First-principles data

With r2SCAN, we obtain for BiSn2Ba (space group Cm) a mean atomic volume of 33.4 A^3/atom.

With r2SCAN, we obtain for Zn3Ni13 (space group I4/mmm) a mean atomic volume of 10.9 A^3/atom.

Calculations on Al15TaSb12As4 (space group R3m) with r2SCAN+rVV10 yield a mean atomic volume of 27.7 A^3/atom.

With r2SCAN, we obtain for Al4CdAs4Se (space group R3m) a mean atomic volume of 23.8 A^3/atom.